crystal	space group	system	method	result
tetragonal MgPd4Sb3Sr2	#115	ε_biax = +2.4% in the (100) plane	PET-MAD-S 1.6 (machine-learned potential)	strain energy 10.52 meV per atom; avg. in-plane stress (+ = tension) 2.967 GPa
karrooite (MgO5Ti2)	-	ε_biax = -1.6% in the (010) plane	rigid-ion Morse (force field)	strain energy 6.456 meV per atom; avg. in-plane stress (+ = tension) -5.652 GPa
orthorhombic ordered Ga0.625Al0.375P	#38	uniaxial strain ε = -1% along [001]	GFN1-xTB (tight binding)	strain energy 0.451 meV per atom; uniaxial tensile stress (negative in compression) -0.656 GPa
monoclinic Pb7S6Se2Sn	#12	ε_biax = -1% in the (100) plane	DFT-PBEsol	strain energy 1.132 meV per atom; avg. in-plane stress (+ = tension) -0.691 GPa